DFT results

When Ni_Ti at the C49-TiSi₂(131)/Si(111) interface (1.3 × 10¹⁴ atoms per square centimeter) is calculated with r2SCAN (remark: another sort of site lies lower; a nearly equal site gives another shift; an idealized interface; this method failed its lab check), the energy of an interstitial in bulk Si relative to the main interface site is 1.15 eV, the relative energy of the interface interstitial (main interface site as zero) is -0.77 eV, the E(X_Ti, first atomic layer of C49-TiSi₂) − E(X, main interface site) is 0.00 eV, the interstitial site energy inside C49-TiSi₂, referenced to the main interface site is 0.14 eV and the energy cost of moving the impurity from the main interface site to a substitutional Ti site in the bulk of C49-TiSi₂ is 1.31 eV.
When amorphous SiO₂/largely crystalline HfO₂ with a mixed oxide layer of 50% Al and 50% Ba is calculated with r2SCAN (remark: a learned potential made the glass), the V_t shift is -0.695 V, the added thickness is 2.518 angstrom and the relative energy per cation (crystalline oxide = 0) is -0.731 eV.
We ran r2SCAN+rVV10 on the WC-terminated W₂C(110) (ζ-Fe2N type)–Zn(0001) interface and found that its work of separation is 2.66 J/m², its min(W_sep, 2γ_metal) is 1.15 J/m², its contact angle (CA) is 0 degrees and its interfacial separation is 1.68 angstrom.
When MgAl₂O₄(100) deposited on Al(100) is calculated with r2SCAN+rVV10 (remark: this method missed its lab check), the film electronic permittivity (out-of-plane) is 2.94.
We ran a dielectric-dependent hybrid + spin-orbit coupling on a SrSn0.25Zr0.75O3/PbHfO3 heterostructure (substrate: SrSn0.25Zr0.75O3(001)) and found that its E_v(SrSn0.25Zr0.75O3) - E_v(PbHfO3) is -1.326 eV, its calculated band gap of SrSn0.25Zr0.75O3 is 6.239 eV and its calculated band gap of PbHfO₃ is 3.610 eV.
When Sb in place of Si at the interface of PtSi(001) on Si(001) (0.84×10¹⁴ per cm²) is calculated with r2SCAN (remark: an idealized interface; this method failed its lab check), the relative energy when substituting for Si in the bulk-like region of Si (main interface site = 0) is 1.09 eV, the energy at the substitutional site in the seventh Si atomic layer relative to the main interface site is 0.85 eV, the substitutional impurity energy in the third atomic plane of silicon, referenced to the principal interface site is 0.36 eV, the energy with respect to the main interfacial site when replacing Si in the first atomic layer of silicon is 0.00 eV and the relative energy (Si site in bulk-like PtSi vs. main interface site) is 1.74 eV.
We ran r2SCAN+rVV10 with HSE06 band edges on the NiTiO₃(101̄1)/Ba₂ZrS₄(001) heterointerface and found that its E_v(NiTiO₃) - E_v(Ba₂ZrS₄) is -0.87 eV and its E_c(NiTiO₃) - E_c(Ba₂ZrS₄) is 1.94 eV.
We ran r2SCAN+rVV10 on Pm-3m NbO(100) on R-3m TlSbTe2(10-11) and found that its minimum distance across the interface d_min is 2.84 angstrom and its interface dipole is -1.53 eV.